Calculated properties

crystal, case, method, remark, bond dissociation energy at 0 K [eV]
the gas-phase dissociation MoO2EtCl → MoO2Et + Cl, -, CCSD(T)//ωB97X-D3(BJ), not checked against measurements; some of this molecule's thresholds have a large triples correction, 4.32
unimolecular decomposition of AsOI₂(g) to AsI₂(g) and O(g), -, PBE0-D3(BJ)//ωB97X-D3(BJ), not checked against measurements, 3.38
gas-phase dissociation AsMe2(NHMe) → AsMe(NHMe) + CH3, -, ωB97M-V//ωB97X-D3(BJ), not checked against measurements, 2.60
gas-phase dissociation HfCl(OMe) → Hf(OMe) + Cl, -, B2GP-PLYP-D3(BJ)//ωB97X-D3(BJ), not checked against measurements; the spin-orbit correction may lower a closed shell slightly too much, 5.29
unimolecular decomposition of ReOBr(g) to ReO(g) and Br(g), -, CCSD(T)//ωB97X-D3(BJ), not checked against measurements; some of this molecule's thresholds have a large triples correction; a ground state's spin is unsure; lacks the spin-orbit correction, 4.00
the gas-phase dissociation CrI → Cr + I, -, CCSD(T)//ωB97X-D3(BJ), "not checked against measurements; includes a large, rough spin-orbit shift", 2.65
unimolecular decomposition of TiCl₄(AsH₃)(g) to TiCl₃(AsH₃)(g) and Cl(g), -, PBE0-D3(BJ)//ωB97X-D3(BJ), not checked against measurements, 3.31
gas-phase dissociation Htfac → CF3C(OH)CHC(O)CH2 + H, parent molecule: trifluoroacetylacetone (enol), ωB97M-V//ωB97X-D3(BJ), not checked against measurements, 4.08
the gas-phase dissociation VO2F → VOF + O, -, B2GP-PLYP-D3(BJ)//ωB97X-D3(BJ), not checked against measurements, 6.19
unimolecular decomposition of CBrI₃(g) to CBrI₂(g) and I(g), -, r2SCAN-D4//ωB97X-D3(BJ), not checked against measurements, 1.37
the gas-phase dissociation iBu → CH3CH(CH)CH3 + H, parent molecule: isobutyl radical, CCSD(T)//ωB97X-D3(BJ), not checked against measurements, 4.59
gas-phase dissociation InH3(SMe2) → InH3 + Me2S, -, PBE0-D3(BJ)//ωB97X-D3(BJ), not checked against measurements, 0.68
cleavage of the CoH(CO)₃–CO bond in gas-phase CoH(CO)₄, -, r2SCAN-D4//ωB97X-D3(BJ), not checked against measurements, 1.87
gas-phase dedimerization of (ZnCl₂)2 to 2 ZnCl₂, -, PBE0-D3(BJ)//ωB97X-D3(BJ), not checked against measurements, 0.92
unimolecular decomposition of InClBr₂(g) to InClBr(g) and Br(g), -, ωB97M-V//ωB97X-D3(BJ), not checked against measurements, 3.11
gas-phase dissociation SH(OiPr) → SH + OiPr, -, ωB97M-V//ωB97X-D3(BJ), not checked against measurements, 2.62
reaction HfI(g) → Hf(g) + I(g), -, PBE0-D3(BJ)//ωB97X-D3(BJ), "not checked against measurements; includes a large, rough spin-orbit shift; an atom's spin-orbit lowering may be too small", 3.46
gas-phase dissociation SiF3(hfac) → SiF2(hfac) + F, hfac: hexafluoroacetylacetonato, r2SCAN-D4//ωB97X-D3(BJ), not checked against measurements, 4.34
the gas-phase dissociation CHF=CH → C2HF + H, parent molecule: 2-fluorovinyl radical, ωB97M-V//ωB97X-D3(BJ), not checked against measurements, 2.05
gas-phase dissociation ZnH(NHtBu) → ZnH + NHtBu, -, r2SCAN-D4//ωB97X-D3(BJ), not checked against measurements, 3.17
gas-phase dissociation GaH2(SMe) → GaH(SMe) + H, -, PBE0-D3(BJ)//ωB97X-D3(BJ), not checked against measurements, 3.23
gas-phase dissociation IrCp(CO)(PF3) → Ir(CO)(PF3) + Cp, -, PBE0-D3(BJ)//ωB97X-D3(BJ), not checked against measurements, 4.33
unimolecular decomposition of AuCl(N₂)(g) to Au(N₂)(g) and Cl(g), -, r2SCAN-D4//ωB97X-D3(BJ), "not checked against measurements; a ligand is only loosely held, with no true bond", 4.49
unimolecular decomposition of GeF₂I₂(g) to GeF₂I(g) and I(g), -, B2GP-PLYP-D3(BJ)//ωB97X-D3(BJ), not checked against measurements, 2.56